Calculated properties

According to DFT (r2SCAN), In₃O₂F₅ in Pnma, orthorhombic (at a temperature of 600 K) has a median MFP of heat-carrying phonons of 6.2 nm, a median heat-carrier speed of 2.5 km s⁻¹ and a thermal-conductivity-weighted median phonon lifetime of 2.0 ps.